Computed values

CuAu-ordered Ga2SbAs (P-4m2) was studied in PET-OMat-S (machine-learned potential), where its K$_{0}$ equals 51 GPa.
Within MACE-MPA-0 (machine-learned potential), tetragonal B$_{2}$TaNbO$_{8}$ (I-4m2) is found to have a K$_{0}$ of 238 GPa.
Within PET-OMAD-S (machine-learned potential), hexagonal ordered MgCl$_{1.5}$Br$_{0.5}$ (P-6m2) is found to have a K$_{0}$ of 36 GPa.
trigonal HfTaZr$_{2}$Fe$_{8}$ (P3m1) was studied in PET-OMat-S (machine-learned potential), where its K$_{0}$ equals 104 GPa.